Computed values

WMo₇ (Fm3̄m, #225) / MACE-MPA-0 (machine-learned potential) (remark: doubtful: the cell is unstable against strain in DFT) / c11: 82.47 GPa / c12: 270.1 GPa / c44: -60.88 GPa
ZrTeBrI (R3m, #160) / rev-vdW-DF2 (remark: doubtful: the cell is unstable against strain in DFT) / c11: 36.18 GPa / c12: 81.99 GPa / c13: 11.87 GPa / c33: 21.65 GPa / c44: 5.68 GPa
HfTi₂Mo₂N₅ (R3̄m, #166) / PET-OMat-S (machine-learned potential) / c11: 244.6 GPa / c12: 61.10 GPa / c13: 326.1 GPa / c33: 261.5 GPa / c44: 153.1 GPa
CoAgAl₆ (R3̄, #148) / PET-OMat-S (machine-learned potential) (remark: doubtful: the cell is unstable against strain in DFT) / c11: 88.60 GPa / c12: 75.62 GPa / c13: 55.17 GPa / c33: 87.08 GPa / c44: 8.60 GPa
Lu₂PBi (P4/nmm, #129) / PBEsol (remark: doubtful: the cell is unstable against strain in DFT) / c11: -140.2 GPa / c12: 254.8 GPa / c13: 33.56 GPa / c33: 87.30 GPa / c44: 4.67 GPa
K₂CuAuC₄ (P4/mmm, #123), same cell size and shape as Rb₂CuAuC₄ / PET-MAD-S 1.6+D3(BJ) (machine-learned potential) / c11: 20.50 GPa / c12: 5.48 GPa / c13: -0.80 GPa / c33: 349.9 GPa / c44: 0.13 GPa
Ti₂CoCuAl₄ (R3̄m, #166) / EAM (force field) / c11: 75.69 GPa / c12: 47.64 GPa / c13: 28.26 GPa / c33: 92.61 GPa / c44: -7.29 GPa
Ta₆C (P3̄1m, #162) / LDA (remark: doubtful: the cell is unstable against strain in DFT) / c11: -607.8 GPa / c12: 1166 GPa / c13: 170.5 GPa / c33: 370.2 GPa / c44: -211.2 GPa
PtRh₃Al₄ (Im3̄m, #229) / r2SCAN (remark: doubtful: the cell is unstable against strain in DFT) / c11: 174.8 GPa / c12: 230.2 GPa / c44: 115.0 GPa
CClN (I4mm, #107) / LDA / c11: 7.31 GPa / c12: 8.41 GPa / c13: 2.24 GPa / c33: 87.61 GPa / c44: -1.89 GPa
AgCdSeF (P4/nmm, #129) / PET-MAD-S 1.6 (machine-learned potential) / c11: 99.23 GPa / c12: 68.48 GPa / c13: 41.78 GPa / c33: 93.60 GPa / c44: -9.79 GPa
NaBrF6 (R-3m) / SevenNet-l3i5 (machine-learned potential) / c11: 24.74 GPa / c12: 15.19 GPa / c13: 7.95 GPa / c33: 48.81 GPa / c44: -49.12 GPa
KCuH₃ (I4/mmm, #139) / PBEsol / c11: 54.28 GPa / c12: -5.94 GPa / c13: 17.73 GPa / c33: 37.63 GPa / c44: 28.78 GPa
SnCd₂HgS₄ (I4̄2m, #121) / PET-OMat-S (machine-learned potential) / c11: 55.14 GPa / c12: 42.52 GPa / c13: 43.20 GPa / c33: 55.40 GPa / c44: -5.91 GPa
YCu₃P₂ (P3̄m1, #164) / PET-OMat-S (machine-learned potential) / c11: 207.8 GPa / c12: 95.58 GPa / c13: 70.14 GPa / c33: 147.4 GPa / c44: 18.86 GPa
Zn₄Ag₃ (I4/mmm, #139) / PET-OMAD-S (machine-learned potential) (remark: doubtful: it relaxed to a cell whose proportions differ from the given one's by over 8%) / c11: 101.2 GPa / c12: 105.5 GPa / c13: 100.4 GPa / c33: 123.8 GPa / c44: 59.32 GPa